DFT results

Compound  Symmetry  System  Functional  E_f [eV]
ordered Hf0.5Ti0.5Cl4  No. 3  neutral point defect V_Cl (site 3 of 4), 30-atom cell, from the pure elements  PBE+D3(BJ)  2.33